Calculated properties

Calculations on a surface Zn atom (bonded to 4 O; 1.3 Å below the adsorbate-free surface's top heavy atom; one of 2 alike) beside the adsorbed product of the step O-ZnEt* + N2O → O-Zn(OEt)* + N2 (earlier: ZnEt2 binds at O-H and loses Et as C2H6) on hydroxylated wz-ZnO(0001) (5.6 μ-OH nm⁻²) (θ = 0.92 nm⁻²) with PBEsol ΔSCF on r2SCAN+rVV10 geometries (remark: its lab check passed, but had no case like this; the slab has an unscreened polarization field; the slab's own field lowers the top's lines by roughly 0.2 eV against the substrate's; its calibration, in a metal, may not carry over; the product may have lower forms) yield an EB(Zn 2p3/2) (adsorbate-free surface E_vac = 0, calibrated to one experimental line) of 1024.38 eV.